When monoclinic TlBSe3 (#9) is calculated with HSEsol, the calculated smallest direct gap is 2.13 eV, the ρ is 6.29 g cm⁻³ and the energy above the convex hull of competing phases is 1 meV atom⁻¹.
We ran DFT (PBE) on LaCuZnAs2 (P3m1) and found that its magnetization M is 0.00 Bohr magnetons per atom.
We ran r²SCAN+rVV10 on tetragonal Zn2Ba2Sb3As (#99) and found that its cell volume per atom is 28.4 Å³/atom.
When TlHgF3 (Pnma) (no spin) is calculated with r²SCAN+rVV10, the enthalpy of formation is -1.75 eV/atom.